Simulation summary

| Formula | Symmetry | Case | Method | Remark | Result |
|---|---|---|---|---|---|
| rock-salt lead monoselenide | - | F at the Se position | hybrid DFT (HSE06) | a further charge may be stable; this method missed its lab check | highest stable defect charge state 1 e; lowest stable net charge 0.00 e |
| ordered Ga0.5Al0.5Sb | P-4m2, tetragonal | Cd at the Ga position, chemically ordered alloy | hybrid DFT (HSE06) | not checked against measurements | highest stable defect charge state 0.00 e; lowest stable net charge -1 e |
| cubic SrTiO3 | Pm-3m | In on Ti's site | r²SCAN with HSE06 band edges | this method missed its lab check | highest stable defect charge state 1 e; lowest stable net charge -1 e |
| ordered AlSb0.5As0.5 | P-4m2, tetragonal | Sn at the As position, chemically ordered alloy | hybrid DFT (HSE06) | not checked against measurements | highest stable defect charge state 0.00 e; lowest stable net charge -1 e |
| zinc monoselenide (ZnSe) | - | interstitial K atom | hybrid DFT (HSE06) | a lower state may be missing; this method missed its lab check | highest stable defect charge state 1 e; lowest stable net charge 0.00 e |
| ordered Ga0.875Al0.125As | F-43m, cubic | interstitial Na atom, chemically ordered alloy | DD-RSH-CAM | a lower state may be missing; this method missed its lab check | highest stable defect charge state 1 e; lowest stable net charge 0.00 e |
| Pb2ZrTiO6 | R3m | Ga on Ti's site | r²SCAN with HSE06 band edges | a charge may not be stable; a further charge may be stable; this method missed its lab check | highest stable defect charge state 1 e |
| InAl3As4 | P-43m | K on In's site, an ordered alloy | DD-RSH-CAM | a charge may not be stable | highest stable defect charge state 2 e |
| free-standing puckered GeS ML with Sn at one Ge site | - | - | dielectric-dependent range-separated hybrid r²SCAN | a charge is only barely stable | most positive thermodynamically stable charge 0.00 e; lower end of the range of stable charges -1 e |
| ordered Mg0.125Zn0.875Se | F-43m, cubic | Ti at the Zn position, chemically ordered alloy, 4b site, 4 Se neighbors, mean bond length 2.47 Å | r²SCAN with HSE06 band edges | a further charge may be stable; this method missed its lab check | highest stable defect charge state 2 e; lowest stable net charge 0.00 e |
| ZnInGaO4 | R3m | Ba on Zn's site | hybrid DFT (HSE06) | - | highest stable defect charge state 1 e; lowest stable net charge 0.00 e |
| MgAl2O4 spinel | Fd-3m | interstitial K | hybrid DFT (HSE06) | a lower state may be missing; this method missed its lab check | highest stable defect charge state 1 e; lowest stable net charge 0.00 e |